Formula & Space group & Method & E_form [eV atom⁻¹] \\
\hline
Fe3CuLi4O8 & R-3m & r2SCAN+U & -1.8 \\
Si3H3OBr7·H2O & P1 & r2SCAN+D4 & -0.9 \\